1. AgPd6AuSn4 [C2/m], under biaxial strain of +2% in the (001) plane, other dimensions fixed: GGA-PBEsol mean density of states in a window of roughly ±0.4 eV centred on EF 0.365 states/eV per atom, energy difference ΔE with respect to the unstrained lattice 12.33 meV per atom, mean in-plane stress σ∥ (positive = tensile) 5.452 GPa
2. NbPCl [P-6m2], 3 GPa: r²SCAN mean density of states in a window of roughly ±0.4 eV centred on EF 0.574 states/eV per atom
3. ordered Ti3Al0.5In0.5C [Pmma], +3% biaxial strain parallel to (100): LDA mean density of states in a window of roughly ±0.4 eV centred on EF 0.742 states/eV per atom
4. Ta2NbCo9 [P4/mmm], at 5 GPa: GGA-PBEsol mean density of states in a window of roughly ±0.4 eV centred on EF 1.018 states/eV per atom